K on Sr's site in SrPbW2O8 [I-4] was studied in the study of a defect (r2SCAN, against HSE06's band edges), where its defect's formation energy in mid-gap, under the growth that favours it equals -0.12 eV. Within r²SCAN, intermetallic Co2NiPt3 [#65] is found to have a volume of 13.3 Å³ per atom. Within r2SCAN+rVV10, ordered K0.5Na0.5In0.5Al0.5F3 [#216] is found to have a density of 3.91 g/cm³, an energy above competing phases of 28 meV/atom and a cohesive energy of 4.58 eV/atom. an intermetallic Ti2MnFe(211) slab [#225] was studied in r²SCAN, where its work function equals 3.71 eV.